Simulation summary

According to DFT (PBE), Ca3YH9 [Pm-3m] has a calculated Eg of 0.00 eV.

At the r2SCAN meta-GGA level, YbSbO4 [I41/amd] shows an average volume per atom of 14.2 Å3/atom.

According to r2SCAN+rVV10, Li3GaP2 [Cmce] has a magnetization M of 0.00 Bohr magnetons per atom.

At the r2SCAN meta-GGA level, ordered LaRhSn1.5Ge0.5 [Amm2] shows a crystal density of 7.97 g/cc, an E_coh of 4.91 eV per atom and a total density of states (TDOS) at EF of 0.457 per eV per atom.